First-principles data

GaIn2Zr3 in P4/mmm, No. 123 by PET-OMat-S (machine-learned potential) (remark: without LO-TO splitting) -> highest-frequency Γ mode without LO–TO splitting 207 cm^-1
Ti3Zn2Ga in P4/mmm, +1.5% biaxial strain in the (001) plane, other dimensions held by HSE06 hybrid DFT (remark: without LO-TO splitting) -> highest-frequency Γ mode without LO–TO splitting 240 cm^-1